Simulation summary

sinoite (Si2N2O), H interstitial defect adjacent to B on the Si site, charge 0, C1 symmetry, atom: the defect's H, with 1 O as neighbours; r2SCAN meta-GGA; H···N distance to the nearest acceptor that the O–H bond points toward: 2.48 Å; O···N distance to the nearest acceptor that the O–H bond points toward: 2.78 Å; O–H···N bond angle for the closest acceptor that O–H points towards: 98 deg
beta-Si3N4, H interstitial defect adjacent to B on the Si site, charge 0, C1 symmetry, atom: the defect's H, with 1 N as neighbours; r2SCAN meta-GGA; H···A distance (A = nearest acceptor faced by N–H, here N): 2.01 Å; donor–acceptor distance d(N···N) for the closest acceptor faced by N–H: 2.83 Å; N-H···N angle to the nearest acceptor that the N-H bond points toward: 137 deg
h-BN (P6_3/mmc, no. 194), H interstitial defect adjacent to the B vacancy, at the measured lattice, charge -1, C2v symmetry, atom: the defect's H, with 1 N as neighbours; r2SCAN meta-GGA; H···A distance (A = nearest acceptor faced by N–H, here N): 1.86 Å; donor–acceptor distance d(N···N) for the closest acceptor faced by N–H: 2.69 Å; N-H···N angle to the nearest acceptor that the N-H bond points toward: 136 deg
wurtzite GaN, H interstitial defect adjacent to the Ga vacancy, charge -1, C1 but nearly Cs symmetry, atom: the defect's H, with 1 N as neighbours; r2SCAN meta-GGA; H···A distance (A = nearest acceptor faced by N–H, here N): 2.51 Å; donor–acceptor distance d(N···N) for the closest acceptor faced by N–H: 3.28 Å; N-H···N angle to the nearest acceptor that the N-H bond points toward: 132 deg